Calculated properties

Sr3Ca2(PO4)3F in P1 was studied in r²SCAN, where its ΔHf equals -3.3 eV per atom. Ca8P5Cl in I-4 was studied in r²SCAN, where its ΔHf equals -1.5 eV per atom. Ag3VS4 in #215 was studied in r2SCAN+rVV10, where its ΔHf equals -0.4 eV per atom. AuIn5Se8 in #5 was studied in r2SCAN+rVV10, where its ΔHf equals -0.6 eV per atom. MnPd3Ag2 in #65 was studied in r²SCAN, where its ΔHf equals -0.2 eV per atom. Within r²SCAN, ZrPt9In2 in #123 is found to have a ΔHf of -0.7 eV per atom. LiUBr5 in #15 was studied in r2SCAN+U, where its ΔHf equals -1.6 eV per atom. Ti3Sb in #59 was studied in r²SCAN, where its ΔHf equals -0.4 eV per atom. SrAu4Bi in #216 was studied in r²SCAN, where its ΔHf equals -0.4 eV per atom. Pd13Al5 in #12 was studied in r²SCAN, where its ΔHf equals -0.7 eV per atom. Within r²SCAN, Ba2Sr3Sn4 in P21/c is found to have a ΔHf of -0.8 eV per atom. Ce2Ta2O7Cl2 in #12 was studied in r2SCAN+U, where its ΔHf equals -3.4 eV per atom.